1. InGaZnO₄ quenched into the amorphous state at 3 K ps⁻¹, In atom (bonded to 6 O at 2.13 to 2.33 Å), no defects, quench #8: r2SCAN (remark: such values missed their lab check, which had only other elements; a learned potential made the glass) ¹¹⁵In C_Q -145 MHz, EFG asymmetry parameter η 0.58
2. amorphous In-Ga-O with In:Ga = 3:1, In atom (bonded to 5 O; to 6 O without the defect; 3.92 Å from the defect) at interstitial H (charge -1; as a hydroxyl; nearest metals In at 2.6 Å, In at 2.6 Å, In at 2.7 Å, Ga at 2.8 Å and Ga at 2.9 Å): LAK on r2SCAN geometries (remark: such values missed their lab check, which had only other elements; a learned potential made the glass; it may ionize in a larger cell; metals trap two of the electrons, and in HSE06 such forms are almost never as stable as charge +1; the sign means little, as η is near 1) ¹¹⁵In C_Q -254 MHz
3. amorphous In₂O₃, In atom (bonded to 5 O at 2.08 to 2.35 Å), no defects, quench #3: r2SCAN (remark: such values missed their lab check, which had only other elements; a learned potential made the glass) ¹¹⁵In C_Q -205 MHz, EFG asymmetry parameter η 0.43
4. amorphous indium gallium zinc oxide with an atomic ratio of In:Ga:Zn = 4:1:1, In atom (bonded to 5 O at 2.10 to 2.13 Å), no defects, quench #2: HSE06 on r2SCAN geometries (remark: such values missed their lab check, which had only other elements; a learned potential made the glass) ¹¹⁵In C_Q -147 MHz
5. amorphous In-Zn-O with In:Zn = 2:1, In atom (bonded to 6 O; 3.52 Å from the defect) at an O vacancy holding two H (charge 0; as two H on metals; the missing O was bonded to 4 In; nearest metals In at 2.1 Å, In at 2.2 Å, In at 2.7 Å, In at 3.0 Å and In at 3.5 Å): LAK on r2SCAN geometries (remark: such values missed their lab check, which had only other elements; a learned potential made the glass; the structure isn't a minimum in HSE06) ¹¹⁵In C_Q -229 MHz
6. amorphous indium gallium zinc oxide with an atomic ratio of In:Ga:Zn = 3:1:1, In atom (bonded to 6 O at 2.07 to 2.29 Å), no defects, quench #1: r2SCAN (remark: such values missed their lab check, which had only other elements; a learned potential made the glass) ¹¹⁵In C_Q 140 MHz, EFG asymmetry parameter η 0.89
7. amorphous indium gallium zinc oxide with an atomic ratio of In:Ga:Zn = 2:1:1, In atom (bonded to 5 O and 1 H; to 6 O without the defect; 2.15 Å from the defect) at an O vacancy holding two H (charge +2; as one H on metal and a hydroxyl; the missing O was bonded to 1 In, 1 Ga and 1 Zn; nearest metals Ga at 1.8 Å, Zn at 2.1 Å, In at 2.1 Å, Ga at 3.0 Å and Zn at 3.6 Å): r2SCAN (remark: such values missed their lab check, which had only other elements; a learned potential made the glass; includes a lasting rearrangement of the glass) ¹¹⁵In C_Q -253 MHz, EFG asymmetry parameter η 0.87
8. amorphous indium gallium zinc oxide with an atomic ratio of In:Ga:Zn = 3:1:2, In atom (neighbours O at 2.05, 2.06, 2.14, 2.14 and 2.20 Å; nearest metal In at 3.23 Å; 2.59 Å from the defect) at an O vacancy (charge +2; the missing O was bonded to 3 In; nearest metals In at 2.1 Å, In at 2.2 Å, In at 2.6 Å, In at 2.7 Å and Zn at 3.6 Å): LAK on r2SCAN geometries (remark: such values missed their lab check, which had only other elements; a learned potential made the glass) ¹¹⁵In C_Q 248 MHz, EFG asymmetry parameter η 0.17
9. amorphous indium gallium zinc oxide with an atomic ratio of In:Ga:Zn = 2:1:2, In atom (bonded to 5 O at 2.09 to 2.20 Å), no defects, quench #3: HSE06 on r2SCAN geometries (remark: such values missed their lab check, which had only other elements; a learned potential made the glass) ¹¹⁵In C_Q 129 MHz
10. amorphous indium gallium zinc oxide with an atomic ratio of In:Ga:Zn = 5:1:6, In atom (bonded to 6 O; 3.80 Å from the defect) at an O vacancy holding one H (charge -1; as H on metal; the missing O was bonded to 1 In, 1 Ga and 1 Zn; nearest metals In at 1.7 Å, In at 2.0 Å, In at 2.3 Å, Zn at 2.3 Å and Zn at 3.7 Å): HSE06 on r2SCAN geometries (remark: such values missed their lab check, which had only other elements; a learned potential made the glass; the structure isn't a minimum in HSE06; metals trap two of the electrons, and in HSE06 such forms are almost never as stable as charge +1; the sign means little, as η is near 1) ¹¹⁵In C_Q -119 MHz
11. amorphous indium gallium zinc oxide with an atomic ratio of In:Ga:Zn = 10:1:1, In atom (bonded to 4 O and 1 H; to 5 O without the defect; 1.95 Å from the defect) at interstitial H (charge -1; as H on metal; nearest metals In at 1.9 Å, In at 1.9 Å, In at 2.4 Å, Zn at 2.7 Å and In at 3.0 Å): HSE06 on r2SCAN geometries (remark: such values missed their lab check, which had only other elements; a learned potential made the glass; usually not the lowest form at this charge) ¹¹⁵In C_Q 316 MHz